Task: estimate the DFT-PBEsol result for orthorhombic CsPbBr₃ [Pnma] (remark: doubtful: the result may have an error that comes from the set-up or the analysis).
Answer: electron effective mass m* 0.60 mₑ

Task: estimate the DFT (LDA) result for Pb7S5Te2 [C2/m] (remark: doubtful: the gap is so narrow that the bands may be inverted).
Answer: electron effective mass m* 0.11 mₑ